Calculations on a (010) slab of In<sub>3</sub>PAsSb in Cm, #8 (film 4.4 angstroms in thickness) with optB86b-vdW yield an ionization energy of 5.17 eV.